Computed values

formula & case & theory & remark & result \\
\hline
amorphous ternary oxide containing indium and gallium in a mole ratio of 1 to 2 & O atom (neighbours Ga at 1.82 Å (which has 4 O), Ga at 1.89 Å (5 O), Ga at 1.99 Å (5 O); 2.56 Å from the defect) at interstitial H (charge -1; as H on metal; nearest metals Ga at 1.5 Å, Ga at 2.5 Å, Ga at 3.0 Å, Ga at 3.1 Å and Ga at 3.3 Å) & HSE06 ΔSCF on r2SCAN geometries & not checked against measurements; a learned potential made the glass; usually not the lowest form at this charge; without the cell's charged background, about 0.2 eV higher per unit of positive charge & O 1s XPS binding energy shift vs. the mean over O atoms in the defect-free film -0.29 eV \\
amorphous In-Ga-Zn oxide (In:Ga:Zn = 1:3:2) & O atom (of those within 4 Å) whose 1s level changes most at an O vacancy (charge +2) & HSE06 ΔSCF on r2SCAN geometries & not checked against measurements; a learned potential made the glass; without the cell's charged background, about 0.2 eV higher per unit of positive charge; some sites include a lasting rearrangement of the glass & ΔE$_B$(O 1s) relative to the O average in the defect-free film (mean of the 6 sites coordinated to 1 In, 2 Ga and 1 Zn) 0.67 eV; ΔE$_B$(O 1s) relative to the O average in the defect-free film (mean of the 3 sites coordinated to 1 In, 1 Ga and 1 Zn) -0.06 eV; ΔE$_B$(O 1s) relative to the O average in the defect-free film (mean of the 3 sites coordinated to 1 In, 1 Ga and 2 Zn) 0.63 eV \\
hydroxylated (0001) slab of hexagonal La$_2$O$_3$ (OH coverage: 10.0 nm⁻²) & O atom (in C3H7AlO; bonded to C and Al) of the adsorbed product of the step O-H* + O-AlMe(OiPr)* → (O)2Al(OiPr)* + CH4 (earlier: AlMe2(OiPr) monomer binds at O-H and loses Me as CH4), surface concentration Γ = 0.83 nm⁻² & PBEsol ΔSCF on r2SCAN+rVV10 geometries & its lab check passed, but had no case like this; one of several forms of this termination; the surface is metastable, as it has a lower form; the substrate's O line converged slowly; the product may have lower forms; a little less sure, as it converged slowly & XPS chemical shift of O 1s from the substrate component 2.71 eV \\
MIM structure with a monoclinic HfO$_2$(010) dielectric and TiN(001) electrodes & O atom (bonded to 1 Al at 1.77 Å, 1 Hf at 1.99 Å and 1 Ti at 2.04 Å; bonded to the added Al; 2.0 Å into the monoclinic HfO2(010) from the electrode's outer plane) at Al on Hf's site (3.3 Å into the monoclinic HfO2(010) from the electrode's outer plane) in a stack & PBEsol ΔSCF on r2SCAN geometries & atoms' shifts narrowly missed their lab check; one small model of the interface; the stack has a lower, rebuilt form; the shift's zero is unsure by a few tenths of an eV & ΔBE(O 1s) vs. the defect-free m-HfO$_2$(010) mean at 3–5.5 Å from the metal -0.55 eV; initial-state term of ΔE$_B$(O 1s) relative to the mean E$_B$ at 3–5.5 Å from the metal in defect-free monoclinic HfO$_2$(010) -0.58 eV; final-state part of the O 1s CLS vs. the mean line in pristine m-HfO$_2$(010) at 3–5.5 Å from the metal 0.03 eV \\
amorphous ternary oxide containing indium and gallium in a mole ratio of 2 to 1 & O atom (neighbours Ga at 1.96 Å (which has 5 O), In at 2.11 Å (5 O), In at 2.19 Å (5 O); 2.8 Å from the defect) at an O vacancy holding one H (charge +1; as H on metal; the missing O was bonded to 2 In and 1 Ga; nearest metals Ga at 1.9 Å, In at 2.1 Å, In at 2.4 Å, Ga at 3.0 Å and In at 3.1 Å) & r2SCAN ΔSCF & not checked against measurements; a learned potential made the glass; without the cell's charged background, about 0.2 eV higher per unit of positive charge & O 1s XPS binding energy shift vs. the mean over O atoms in the defect-free film -0.31 eV \\
SiO$_2$ on strained Si$_{0.75}$Ge$_{0.25}$(001) lattice-matched in plane to Si & O atom (bonded to 3 Si at 1.76 to 1.88 Å; 2.6 Å from the defect's centre; 1.6 Å into the Si0.75Ge0.25 from the interface) at interstitial H (charge +1; 0.4 Å into the amorphous SiO2 from the interface) in a stack & HSE06 ΔSCF & atoms' shifts narrowly missed their lab check; one small model of the interface; the alloy is an ordered stand-in; includes a wider rearrangement of the stack & O 1s chemical shift relative to the same atom in the absence of the defect 2.16 eV \\
non-crystalline In–Ga–Zn oxide with [In]:[Ga]:[Zn] = 3:2:1 & O atom (neighbours Ga at 1.82 Å (which has 4 O), In at 2.09 Å (6 O), In at 2.14 Å (6 O)), defect-free, melt-quenched sample 4 & r2SCAN ΔSCF & not checked against measurements; a learned potential made the glass & O 1s XPS binding energy shift vs. the mean over O atoms in the defect-free film -0.53 eV \\
HfO$_2$-on-SiO$_2$ dielectric stack on the (001) surface of silicon & O atom (bonded to 2 Si at 1.61 Å with an angle of 134°; 2.6 Å from the defect's centre; 1.3 Å into the amorphous SiO2 from the Si/SiO2 interface at the channel's upper face) at interstitial O (charge 0; 0.8 Å into the Si from the Si/SiO2 interface at the channel's upper face) in a stack & r2SCAN ΔSCF on HSE06 geometries & atoms' shifts narrowly missed their lab check; one small model of the interface & O 1s chemical shift relative to the same atom in the absence of the defect 0.17 eV \\